First-principles data

r2SCAN meta-GGA predicts that SrRuIrSn2 (space group P4/nmm) has a total DOS at the Fermi energy calculated with SOC of 0.58 per eV per atom.
r2SCAN meta-GGA predicts that HfCo2Zn (space group Fm-3m) has a total DOS at the Fermi energy calculated with SOC of 0.40 per eV per atom and an E_coh with spin-orbit coupling of 4.44 eV per atom.
r2SCAN meta-GGA gives KHg₆ (space group Pnma) a total DOS at the Fermi energy calculated with SOC of 0.31 per eV per atom.
r²SCAN+rVV10 predicts that HfTeS (space group C2/m) has a total DOS at the Fermi energy calculated with SOC of 0.10 per eV per atom.
r2SCAN meta-GGA gives Sc8Co2Bi (space group C2/m) a total DOS at the Fermi energy calculated with SOC of 0.75 per eV per atom.
r2SCAN meta-GGA gives FePd₄Au₅ (space group C2/m) a total DOS at the Fermi energy calculated with SOC of 0.55 per eV per atom.
r2SCAN meta-GGA predicts that tau-boride Hf₂Ni₂₁B₆ has a total DOS at the Fermi energy calculated with SOC of 0.65 per eV per atom and an E_coh with spin-orbit coupling of 5.38 eV per atom.
r2SCAN meta-GGA predicts that CaIrZnAl (space group Amm2) has a total DOS at the Fermi energy calculated with SOC of 0.41 per eV per atom and an E_coh with spin-orbit coupling of 3.94 eV per atom.
r2SCAN meta-GGA predicts that SrRhSn₃ (space group I4mm) has a total DOS at the Fermi energy calculated with SOC of 0.36 per eV per atom.
r²SCAN+U gives Sr₂CoPtO₆ (space group P1̄) a total DOS at the Fermi energy calculated with SOC of 0.48 per eV per atom.
r²SCAN+rVV10 gives Bi3SnSe6 (space group P21/m) a total DOS at the Fermi energy calculated with SOC of 0.32 per eV per atom.
r2SCAN meta-GGA gives Pt3As2 (space group Ibam) a total DOS at the Fermi energy calculated with SOC of 0.28 per eV per atom.
r2SCAN meta-GGA gives CeIrGeH (space group P6̄m2) a total DOS at the Fermi energy calculated with SOC of 0.75 per eV per atom.
r2SCAN meta-GGA gives NiAu₅Ga₄ (space group C2/m) a total DOS at the Fermi energy calculated with SOC of 0.36 per eV per atom.
r2SCAN meta-GGA predicts that Sc₆Ir₅In (space group Immm) has a total DOS at the Fermi energy calculated with SOC of 0.19 per eV per atom.
r2SCAN meta-GGA gives Ce₂RhIr (space group P2₁/m) a total DOS at the Fermi energy calculated with SOC of 1.27 per eV per atom.
r2SCAN meta-GGA gives Mn₃Au₅ (space group C2/m) a total DOS at the Fermi energy calculated with SOC of 0.33 per eV per atom.
r2SCAN meta-GGA gives PtAu₅Zn₆ (space group Immm) a total DOS at the Fermi energy calculated with SOC of 0.25 per eV per atom.
r²SCAN+rVV10 gives Pt₃IrS₈ (space group R3̄m) a total DOS at the Fermi energy calculated with SOC of 0.45 per eV per atom and an E_coh with spin-orbit coupling of 4.41 eV per atom.
r2SCAN meta-GGA gives TiTaMoMn (space group P4mm) a total DOS at the Fermi energy calculated with SOC of 1.02 per eV per atom.
r2SCAN meta-GGA gives Mg3Sn2 (space group R-3c) a total DOS at the Fermi energy calculated with SOC of 0.15 per eV per atom.
r2SCAN meta-GGA predicts that Sr2RhAuAl4 (space group Amm2) has a total DOS at the Fermi energy calculated with SOC of 0.44 per eV per atom.
r2SCAN meta-GGA gives Y5Zn2Sb (space group I4/mcm) a total DOS at the Fermi energy calculated with SOC of 0.62 per eV per atom.
r2SCAN meta-GGA predicts that Y₇Ir₂Se₂ (space group Imm2) has a total DOS at the Fermi energy calculated with SOC of 0.53 per eV per atom.